Simulation summary

With transition-state theory on HSE06//r2SCAN+rVV10, we obtain for a lone Sb adatom on an octahedrally coordinated (1T) PtS2 monolayer (remark: the same calculation in r2SCAN+rVV10 missed its lab check on barriers; assumes that the spin changes freely along the path; functionals disagree on its spin; the prefactor is assumed, and may be tenfold off) a per-path rate constant for hopping in the lowest-barrier direction at 25 °C of 3.1e+10 s⁻¹, a per-path rate constant for hopping in the lowest-barrier direction at 100 °C of 1.1e+11 s⁻¹ and a per-path rate constant for hopping in the lowest-barrier direction at 250 °C of 5.3e+11 s⁻¹.
With DFT (r2SCAN), we obtain for a gallium vacancy near the interface of Al2O3 with the As-terminated (001) surface of In0.5Ga0.5As (5.4 Å into the In0.5Ga0.5As from interface 2, the lower As-terminated (001) face of In0.5Ga0.5As against Al2O3, at a site bonded to 4 As, Fermi level at the VBM of In0.5Ga0.5As, against α-Ga) (remark: one site in one model; the defect moves or rebonds away from this site; not converged with the cell's size; not checked against measurements) a formation energy (q = +1) of 2.49 eV.
Calculations on MgZnO2 (Pmc21) with Mo replacing 6.25% of the Mg atoms, i.e. 1.3×10²¹ Mo atoms per cm³ (ordered alloy, periodic array of neutral dopants, at the undoped r2SCAN lattice, site symmetry 1, no spin-orbit coupling) with LAK on r2SCAN geometries (remark: not checked against measurements; another form is close in energy, and other methods may prefer it) yield a calculated centroid of the second-lowest majority-spin impurity band in the band gap, measured from the valence band maximum of 2.73 eV, a calculated bottom of the second-lowest majority-spin impurity band in the gap above the valence band edge of 2.62 eV, a calculated second-lowest majority-spin in-gap impurity band, top above E_VBM of 2.75 eV, a band filling of the second-lowest majority-channel impurity band inside the gap of 100 %, a percentage of the second-lowest majority-spin gap impurity band residing on the Mo atom of 69 % and a share of the second-lowest majority-spin intragap impurity band carried by the host atoms adjacent to the Mo dopant of 22 %.
With hybrid DFT (HSE06), we obtain for Zn on Si's site in 3C-SiC (F-43m) (net spin 2 μB at charge 0 and 1 μB at charge -1) a mass-weighted atomic displacement between the relaxed 0 and -1 charge states of 0.95 amu^½ Å and a maximum ionic displacement between the 0 and -1 charge states of 0.09 angstrom.
Calculations on the reaction Ti(CH3)2Cp2* → Ti(cyclo[CCHCHCHCH])(CH3)2(Cp)* + H* on N/Ti-terminated TiN(100) with optB88-vdW//rev-vdW-DF2 (remark: this method puts whole depositions too far uphill) yield a reaction energy at infinite separation of the adsorbed species of 0.26 eV.
Calculations on Al–N(CH3)2 bond scission in Al(N(CH3)2)2F* yielding Al(N(CH3)2)F* and N(CH3)2* on the Al/Ru-terminated RuAl(110) slab with optB88-vdW//rev-vdW-DF2 (remark: the same calculation in rev-vdW-DF2 missed its lab check) yield an activation energy (Ea) relative to the adsorbed reactant state of 0.59 eV and a saddle-point energy with respect to the gaseous reactant of -2.30 eV.
With DFT (r2SCAN), we obtain for an O atom (bonded to 4 Zn; 3.15 Å from the defect) at an O vacancy (charge 0; the missing O was bonded to 5 Zn; nearest metals Zn at 1.9 Å, Zn at 2.0 Å, Zn at 2.1 Å, Zn at 2.4 Å and Zn at 2.6 Å) in non-crystalline Ga-Zn oxide of metal composition Ga:Zn = 1:5 (remark: not checked against measurements; a learned potential made the glass; with the core hole its sign may differ) an O 1s binding energy shift in the initial-state approximation, relative to the O mean in the pristine film of 0.36 eV and a ΔEB(O 1s, initial state) with respect to the same site in the defect-free cell of 0.19 eV.
Calculations on Mg_6 on α-Al2O3(0001) with 15.3 μ-OH per nm² (hydroxylated surface) (most stable structure located, not reacted with the substrate) with rev-vdW-DF2 (remark: the same calculation in r2SCAN+rVV10 missed its lab check) yield an Eb = [n E_adatom/slab − E_cluster/slab − (n − 1) E_slab]/n of 0.20 eV, an energy to remove one atom from the cluster as an isolated adatom of -0.13 eV, an E_f/atom, referenced to the bulk metal of 0.76 eV, a per-atom atomization energy of the supported cluster, to free atoms and the bare surface of 0.61 eV, an energy required to break up into separate 4- and 2-atom clusters on the surface of 0.32 eV and an energy required to break up into separate 3- and 3-atom clusters on the surface of 0.18 eV.
Calculations on a Ga atom (bonded to 4 O; 3.45 Å from the defect) at interstitial H (charge -1; as H on metal; nearest metals In at 1.8 Å, In at 2.0 Å, Ga at 2.8 Å, Ga at 2.8 Å and In at 3.2 Å) in non-crystalline In-Ga oxide of metal composition In:Ga = 1:5 with LAK on r2SCAN geometries (remark: such values missed their lab check; a learned potential made the glass; usually not the lowest form at this charge; includes a lasting rearrangement of the glass; the sign means little, as η is near 1) yield a NQCC C_Q for Ga-71 of 18.4 MHz.
Calculations on the reaction cyclo[CH2CH2CH2CH2CH]* → cyclo[CH2CH2CH2CHCH]* + H* on Si-terminated Mo5Si3(110) with harmonic transition-state theory on rev-vdW-DF2 (remark: this method missed its lab check on barriers) yield a log10 of the forward rate constant in s⁻¹ at 200 °C of 3.9, a log10 of the forward rate constant in s⁻¹ at 300 °C of 5.4, a log10 of the forward rate constant in s⁻¹ at 400 °C of 6.5 and a log10 of the site-normalized backward rate constant in s⁻¹ at unit coverages, 300 °C of 0.1.
With r2SCAN+rVV10, we obtain for the polar Pca2₁ phase of HfO2 with 6.25 cat.% Gd and compensating vacancies on 1.56% of O sites ((001) film, 0% biaxial strain, Hf30Gd2O63 SQS cell, homogeneous polarization switching via the tetragonal phase) (remark: 4f levels left out) a transition-state cell volume normalised by the number of cation sites of 33.56 Å³ and a calculated E_gap (at the transition state) of 4.14 eV.
Calculations on a Si dangling bond (backed by two Si and one Ge) (charge -1; 0.3 Å into the Si0.75Ge0.25 from the interface; nearest its centre are Si at 0.0 Å, Si at 2.3 Å and Si at 2.4 Å) in a stack of nitrided SiO2 on Si0.75Ge0.25(110) strained to Si with PBEsol on HSE06 geometries (remark: atoms' shifts narrowly missed their lab check; one small model of the interface) yield a defect-induced Si 2p XPS binding energy shift in the initial-state approximation, averaged over 2 atoms located 4.1 Å from the center of the defect of -0.36 eV and an O 1s ΔBE due to the defect (initial state, single atom, r = 4.1 Å from the defect centre) of -0.32 eV.
Calculations on the gas-phase ligand exchange MnCp2 + AlH3 → MnHCp + AlH2Cp with collision-limit rate theory on r2SCAN-D4//ωB97X-D3(BJ) (remark: not checked against measurements; no saddle was found, and the real rate may be far lower; a ground state's spin is unsure) yield a log10 rate constant (upper bound, cm3 molecule-1 s-1, 100 °C, high-P limit) of -11.1, a log10 rate constant (upper bound, cm3 molecule-1 s-1, 200 °C, high-P limit) of -10.4, a log10 rate constant (upper bound, cm3 molecule-1 s-1, 300 °C, high-P limit) of -9.9 and a log10 rate constant (upper bound, cm3 molecule-1 s-1, 400 °C, high-P limit) of -9.7.
With DFT-LDA, we obtain for wz-AlN:Ca,Ti with 8.33% Ca and 8.33% Ti as percentages of all cation sites ((0001)-oriented film at +2% biaxial strain, single Al40Ca4Ti4N48 special quasirandom structure, lowest unconstrained polarization-switching path found for 48 formula units) (remark: not checked against measurements) an energy barrier for polarization reversal of 64.6 meV per formula unit.
With HSE06 (partly with r2SCAN force constants) + T-matrix and Boltzmann transport, we obtain for an Al substitutional on In (AlIn) in rhombohedral ZnInGaO4 (R3m, #160) (ordered structure, neutral charge state, defect concentration 1×10²⁰ cm⁻³) (remark: the same calculation in r2SCAN missed its lab check; the real, disordered material conducts heat much less well) an average defect scattering rate of 1.5 THz phonons from the force-constant difference alone of 0.29 ns⁻¹.
Calculations on a neutral In atom on Si's site in H/Si(001)-(2×1) surface subjected to −1.5% in-plane biaxial strain (A_cell = 2.29 nm²) with HSE06-D3(BJ)//r2SCAN+rVV10 (remark: r2SCAN+rVV10 missed its lab check; its electronic state is in doubt) yield a segregation energy from the ninth atomic layer to the top atomic layer (negative if favourable) of -0.45 eV, a layer-9-to-layer-2 segregation energy, negative for favourable segregation of -0.21 eV, an E_seg (9th → 3rd atomic layer, between the dimer rows), negative when favorable of -0.43 eV, a surface segregation energy from the 9th to the 3rd atomic layer (below a dimer row), negative if favored of 0.11 eV, an energy to move the atom from the ninth to the fourth atomic layer in the trough between dimer rows, negative if favourable of -0.28 eV and a ΔE_seg, 9th-to-4th-layer under-row site, negative = favorable of 0.25 eV.
With PBEsol with a finer k-mesh on r2SCAN+rVV10 geometries, we obtain for a ferroelectric o-phase (Pca21) HfO2 (111) layer between two grounded Ru (0001) contacts (6 cation planes thick, hcp Ru strained to fit the film, abrupt single-domain model, polarization counted from cubic fluorite, with 1 O removed for each outermost cation at its top interface) (remark: not checked against measurements) a Eup − E_down per unit area of 0.29 J/m2.
With DFT (r2SCAN), we obtain for a Zn atom (bonded to 4 O; 3.63 Å from the defect) at an O vacancy (charge +2; the missing O was bonded to 2 In and 2 Zn; nearest metals In at 2.2 Å, Zn at 2.5 Å, Zn at 2.5 Å, Zn at 2.9 Å and Zn at 3.2 Å) in amorphous In-Ga-Zn oxide (In:Ga:Zn = 5:1:6) (remark: such values missed their lab check; a learned potential made the glass; includes a lasting rearrangement of the glass) a ⁶⁷Zn quadrupolar coupling constant C_Q of -20.0 MHz and an asymmetry parameter η of the electric field gradient tensor of 0.78.
With r2SCAN on HSE06 geometries, we obtain for Zn on Ga's site next to a vacancy of P in zinc-blende GaP (F-43m) (charge +1, spin 1/2, about C3v symmetry, nucleus: Ga with 4 P at 2.36 to 2.39 Å, 3.68 Å from the atom with the most spin, mean of 6 alike) (remark: this charge is never the stable one) a spin density integrated over the atom's Voronoi cell of 0.007 electrons.
Calculations on a Ge vacancy close to the interface of a Si0.5Ge0.5 epilayer pseudomorphically strained to Si(001) (2.1 Å into the Si0.5Ge0.5 from interface 1, at a site bonded to 4 Si, Fermi level at the VBM of Si0.5Ge0.5, against Ge) with hybrid DFT (HSE06) (remark: one site in one model; a nearby site is lower; a lower state of another sort isn't counted; not checked against measurements) yield a formation energy (q = 0) of 3.61 eV and a formation energy (q = -1) of 3.97 eV.
Calculations on CH2CHCH adsorbed on (110)-oriented, Al/Rh-terminated RhAl after prior adsorption of 5.9 AlCl per nm² (slab cell with a surface area of 1.01 nm²) with rev-vdW-DF2 (remark: an adsorbed state may be short-lived) yield a shortest C-Al distance (adsorbate C, surface Al) of 1.98 angstrom, a shortest C-Rh distance (adsorbate C, surface Rh) of 2.14 angstrom, a maximum C–H bond distance in the adsorbate of 1.10 angstrom and a r_max(C–C), adsorbate-internal bonds of 1.44 angstrom.
With harmonic transition-state theory on r2SCAN+rVV10//rev-vdW-DF2, we obtain for the loss of one H atom from adsorbed (CH3)3CNH2 to the Ir(111) surface, leaving CH3C(CH2)(CH3)NH2* and H*, at a PF3 precoverage of 2.9 per nm² (slab cell with a surface area of 1.03 nm²) (remark: the same calculation in rev-vdW-DF2 missed its lab check on clean surfaces' barriers; any barrier to entering the layer is left out; may be too fast, as any rise to the separated fragments isn't counted) a log10(sr) at 300 °C, with sr the reactive sticking coefficient without blocking by the layer of 0.0.
Calculations on gaseous CrCpF (name: (cyclopentadienyl)fluorochromium) with ωB97M-V//ωB97X-D3(BJ) yield a cation relaxation energy (E_relaxed − E_neutral geometry) of -0.31 eV and a ΔE_relax (anion, neutral geometry → anion geometry) of -0.34 eV.
With LAK on r2SCAN geometries, we obtain for an In atom (bonded to 5 O; 3.46 Å from the defect) at an O vacancy holding one H (charge +1; as H on metal; the missing O was bonded to 1 In and 2 Ga; nearest metals Ga at 1.6 Å, In at 2.5 Å, Ga at 2.8 Å, Ga at 2.8 Å and In at 3.2 Å) in amorphous InGaZnO_x (In/Ga/Zn molar ratio 2/3/1) (remark: such values missed their lab check, which had only other elements; a learned potential made the glass; includes a lasting rearrangement of the glass) a ¹¹⁵In NQCC (C_Q) of -243 MHz.